DFT results

Al2GaInO6 (P-3m1) by HSE06@PBE => calculated minimum direct energy gap 4.509 eV
sellaite (MgF2), (0 0 1) face, t_film = 13.7 Å by PBE (remark: doubtful: it includes the strain energy of another functional's geometry) => surface energy σ 0.9 J/m^2
TiZrPb2O6 (Amm2), (0 1 0) face, t_film = 4.0 Å by LDA => ionization potential 5.3 eV
ZnLi2 (R3m) by PBEsol (remark: doubtful: it includes the strain energy of another functional's geometry) => ΔHf 0.0 eV atom⁻¹
TaB (Fm-3m), (0 0 1) face, t_film = 13.8 Å by PBE => mean nearest-neighbour distance 2.261 Å, separation of the film's two opposite outermost atomic planes 11.77 Å, minimum distance between any two atoms 2.209 Å
Sb2Se2Te, sheet by HSE06 => electron affinity 4.8 eV
ordered Zr0.25Ti0.75O2 (Pm), V_Ti (q = 0) (site 2 of 3), cell size N_atoms = 24 by PBEsol => M_tot per cell 2 μB
ordered ZrSi0.5Ge0.5 (P2_1/m), Nb_Zr (next to 3 Ge and 4 Si), 25% Nb-doped by PBEsol => D(E) averaged from about 0.4 eV below to about 0.4 eV above EF 0.398 states/eV per atom